Computed values

PBEsol gives PbSn$_{3}$S$_{3}$Se (#47) (remark: doubtful: the cell and its end members may not have kept one structure) an E$_{mix}$ (ref. Pb$_{4}$S$_{3}$Se and Sn$_{4}$S$_{3}$Se, both Pmmm) of -0.337 meV per atom.